Computed values

1. VO2 [Fm-3m, no. 225]: PBEsol+SOC magnetization M 0.33 μ_B/atom
2. alpha-quartz GeO2 [P3121], -3% uniaxial strain along [0001]: MGGAC effective mass of electrons 0.42 m_0
3. Bi3Sb2S2 [C2/m, no. 12]: DFT (LDA) DOS within ~0.2 eV of E_F 0.323 states/eV per atom
4. BaAl2ZrO6 [P4/mmm]: HSE06@PBE calculated E_g 3.58 eV
5. HfGeSi2O8 [P3, no. 143], (0001) in-plane biaxial strain of +1.6%: DFT-r2SCAN calculated smallest direct gap 5.213 eV
6. C14H8N2Se3 [Pca21, no. 29], pressure: 2 GPa: rVV10 effective mass of electrons 2.47 m_0
7. Fe [Fm-3m], spins up-up-down-down: AM05 (remark: doubtful: it includes the strain energy of another functional's geometry) energy relative to the FM-initialized state -13.28 meV per Fe atom
8. Ir2Ni [P-3m1]: PBEsol+DMFT max. long-lived d moment (PM state) 0.157 Bohr magnetons, largest instantaneous d-shell moment m_inst 1.051 Bohr magnetons, quasiparticle mass enhancement 1/Z 1.274
9. Ag2CuIn2 [I4/mmm, no. 139]: SevenNet-0 (machine-learned potential) (remark: doubtful: the cell is unstable against strain in DFT) elastic constant C11 63.09 GPa, elastic constant C12 68.93 GPa, elastic constant C13 58.21 GPa, elastic constant C33 67.35 GPa, elastic constant C44 -10.41 GPa
10. CaRuPb2O6 [R3, no. 146], R3 site ordering, fraction of unlike pairs = 43%: DFT-PBEsol DOS within ~0.4 eV of E_F 0.356 states/eV per atom, spin polarisation near the Fermi level 12.46 %, largest local magnetic moment (spin contribution) 1.163 Bohr magnetons, ΔE relative to the R-3 ordered structure (57% unlike pairs) 37.41 meV atom⁻¹
11. MgZn4STe4 [I-4m2, no. 119]: DFT-HSE06 calculated smallest direct gap 2.296 eV
12. TmCuGe [P63mc, no. 186], uniaxially strained by +1.2% along [11-20]: DFT-PBEsol magnetization M 0.52 μ_B/atom
13. In2Sb2Al3As7 [R3m, no. 160]: DFT-PBEsol DOS within ~0.4 eV of E_F 0.332 states/eV per atom
14. Cs2PbF2I4 [I4/mmm]: PBEsol+D3 E_f -1.70 eV atom⁻¹
15. Ba3P2O2S6 [P-3m1]: TPSSh calculated smallest direct gap 2.984 eV
16. LaNd2SnO [P4/mmm, no. 123]: DFT (LDA) magnetization M 1.54 μ_B/atom